Simulation summary

orthorhombic Al4MgSr in Cmmm was studied in HISS, where its DOS near E_F (about ±0.4 eV) equals 0.385 states/eV per atom.

Within PBEsol, LaZnCd in P63/mmc is found to have a DOS near E_F (about ±0.4 eV) of 0.741 states/eV per atom, a Hill-averaged shear modulus G_H of 28.32 GPa, an E_Hill of 72.47 GPa, a maximum zone-centre phonon frequency ω_max of the modelled cell of 155.5 cm⁻¹, a Hill-averaged Poisson ratio of 0.280 and a polycrystalline longitudinal sound velocity of 3.517 km/s.

Within LDA, rhombohedral WTe3Se8 in R-3m (1 GPa) (remark: doubtful) is found to have a DOS near E_F (about ±0.4 eV) of 0.382 states/eV per atom.

InSb-IV in Cmcm (uniaxial strain ∥ [001]: +1.2%) was studied in PBEsol, where its DOS near E_F (about ±0.4 eV) equals 0.378 states/eV per atom, its elastic strain energy equals 0.900 meV/atom and its tension-positive uniaxial stress equals 0.741 GPa.

Within vdW-DF3-opt1, trigonal Pt3SnZrSe10 in P3m1 is found to have a DOS near E_F (about ±0.4 eV) of 0.216 states/eV per atom.

orthorhombic GaCd2Pd in Fmmm (at the lattice parameters of PdAu2Ga) was studied in HISS, where its DOS near E_F (about ±0.4 eV) equals 0.250 states/eV per atom.

Ca2Pd4SiGeAs2 in Amm2 was studied in rVV10, where its DOS near E_F (about ±0.4 eV) equals 0.475 states/eV per atom.

Within HSE12s, monoclinic AlIr2YCa in C2 is found to have a DOS near E_F (about ±0.4 eV) of 0.375 states/eV per atom.

tetragonal Zr8AsP3 in I4mm was studied in PBEsol, where its DOS near E_F (about ±0.4 eV) equals 0.587 states/eV per atom, its Hill-averaged shear modulus G_H equals 64.76 GPa, its E_Hill equals 168.8 GPa, its maximum zone-centre phonon frequency ω_max of the modelled cell equals 329.0 cm⁻¹, its energy of mixing ΔE_mix (reference states: Zr2As and Zr2P, both in space group P4/nmm) equals 3.930 meV/atom and its Hill-averaged Poisson ratio equals 0.303.

Within HSE06, LaHf2Zn3In6 in C2/m is found to have a DOS near E_F (about ±0.4 eV) of 0.287 states/eV per atom and a maximum zone-centre phonon frequency ω_max of the modelled cell of 205.2 cm⁻¹.

Hf4IrAg in P4/mmm was studied in optB88-vdW, where its DOS near E_F (about ±0.4 eV) equals 0.590 states/eV per atom.

tetragonal V2MoNbC2 in P4mm was studied in r2SCAN, where its DOS near E_F (about ±0.4 eV) equals 0.566 states/eV per atom and its maximum zone-centre phonon frequency ω_max of the modelled cell equals 712.1 cm⁻¹.

SrZn2 in Cmmm was studied in HSE06 (remark: doubtful: the cell's symmetry or starting geometry may have kept it from a lower structure), where its DOS near E_F (about ±0.4 eV) equals 0.611 states/eV per atom.

Within PBEsol, monoclinic Cu4Ni in C2/m is found to have a DOS near E_F (about ±0.4 eV) of 0.561 states/eV per atom.

Within r2SCAN, hexagonal ScLu3B8 in P6/mmm ((11-20) in-plane biaxial strain of +1%) is found to have a DOS near E_F (about ±0.4 eV) of 0.267 states/eV per atom, an elastic strain energy of 3.197 meV/atom and a mean in-plane stress σ_∥ (positive = tensile) of 4.586 GPa.

Within PBEsol+SOC, Pd3CuZn2 in P4/mmm is found to have a DOS near E_F (about ±0.4 eV) of 0.283 states/eV per atom.

Within r²SCAN+rVV10+SOC, monoclinic PbInTe in C2/m is found to have a DOS near E_F (about ±0.4 eV) of 0.183 states/eV per atom.

Within vdW-DF2, monoclinic GaAlSc6Si4 in C2/m is found to have a DOS near E_F (about ±0.4 eV) of 0.612 states/eV per atom.

cubic TiTe2 in Fd-3m was studied in PBEsol, where its DOS near E_F (about ±0.4 eV) equals 0.523 states/eV per atom.

monoclinic Ti6Zr3C2N in C2/m was studied in PBEsol, where its DOS near E_F (about ±0.4 eV) equals 0.835 states/eV per atom, its Hill-averaged shear modulus G_H equals 75.51 GPa, its E_Hill equals 191.4 GPa, its maximum zone-centre phonon frequency ω_max of the modelled cell equals 661.3 cm⁻¹, its energy of mixing ΔE_mix (reference states: ZrTi2N and ZrTi2C, both in space group Cmmm) equals -2.441 meV/atom and its Hill-averaged Poisson ratio equals 0.267.

triclinic InAu4Pd in P-1 was studied in optB88-vdW, where its DOS near E_F (about ±0.4 eV) equals 0.331 states/eV per atom.

tetragonal Al2Ni3Mo in P4/mmm was studied in HSE06, where its DOS near E_F (about ±0.4 eV) equals 0.469 states/eV per atom.

HfZr4Cu in P4/mmm was studied in HSE06, where its DOS near E_F (about ±0.4 eV) equals 0.878 states/eV per atom.

Within HSE03, orthorhombic ZnCs2Cl3F2 in Amm2 is found to have a DOS near E_F (about ±0.4 eV) of 0.624 states/eV per atom and a maximum zone-centre phonon frequency ω_max of the modelled cell of 396.6 cm⁻¹.